DFT results

[r2SCAN meta-GGA] LaIr3Ge2 [P6/mmm]: total magnetic moment per atom = 0.0 μB/atom
[r2SCAN+rVV10] Ba5SbTe2I2 [C2/m]: total magnetic moment per atom = 0.0 μB/atom
[r2SCAN+rVV10] wurtzite lanthanum nitride: total magnetic moment per atom = 0.0 μB/atom
[r2SCAN meta-GGA] HfRh2 [Cmmm]: total magnetic moment per atom = 0.0 μB/atom
[r2SCAN+rVV10] Ta8Ru [I4/mmm]: total magnetic moment per atom = 0.0 μB/atom
[rev-vdW-DF2] CaBi2Se4 [R-3m]: total magnetic moment per atom = 0.0 μB/atom
[r2SCAN meta-GGA] TlVS2 [Amm2]: total magnetic moment per atom = 0.0 μB/atom
[r2SCAN meta-GGA] La3BiSe6 [Cmc21]: total magnetic moment per atom = 0.0 μB/atom
[DFT (PBEsol)] Sc5Al4 [P63/mcm]: total magnetic moment per atom = 0.0 μB/atom
[HSE06 hybrid DFT] Ca4Sb2Te [I-42d]: total magnetic moment per atom = 0.0 μB/atom
[r2SCAN meta-GGA] TbCdGa [P-62m] (remark: 4f moments left out): total magnetic moment per atom = 0.0 μB/atom
[r2SCAN+rVV10] ZnGeTeO6 [P312]: total magnetic moment per atom = 0.0 μB/atom